Calculated properties

HSE06 gives ScInGa₂N₄ (I-4) a computed band gap of 3.09 eV.
r2SCAN+D3(BJ) gives ZrVN₂ (Pmma) (at the lattice parameters of ZrTiN₂) a density of states within about 0.2 eV of the Fermi level of 0.337 states/eV per atom, a spin polarisation near the Fermi level of 18.22 % and a largest spin moment on one atom of 1.171 μB.
PBEsol gives Ga₃AlP₃As (Amm2) a formation energy of -0.41 eV/atom.
r²SCAN gives TaV₂C (P6₃/mmc) a density of 9.613 g/cm³, a mean distance to the nearest neighbour of 2.230 Å, a lattice constant a of 2.876 Å, a lattice constant c of 14.22 Å and a mean distance from the V site to its 3 nearest neighbours of 2.015 Å.
PBEsol predicts that W6AlGe (Pm-3) has a lowest optical phonon at the zone centre (negative if imaginary) of 111.2 cm⁻¹.
PET-OMAD-S (machine-learned potential) predicts that Cd2MgSTe2 (Cm) has a volume of 30.3 Å³/atom.
HSE06 gives strontium peroxide (Immm) (uniaxially strained by +1% along [100]) a computed band gap of 4.26 eV.
r²SCAN gives AlB₂N₃ (Imm2) (uniaxially strained by -1.5% along [010]) (remark: without LO-TO splitting) a highest zone-center phonon frequency of 966 cm-1.